| Crystal | System | Method | Remark | q_stable at EF = E_VBM of monoclinic HfO2 [e] | Equilibrium charge state q for EF at the monoclinic HfO2 CBM [e] |
|---|---|---|---|---|---|
| O vacancy near the interface of monoclinic HfO2(001) on amorphous SiO2 | 3.4 Å into the monoclinic HfO2 from interface 1, at a site bonded to 3 Hf | HSE | one site in one model; shallow levels aren't counted; the defect moves or rebonds away from this site | 2 | -2 |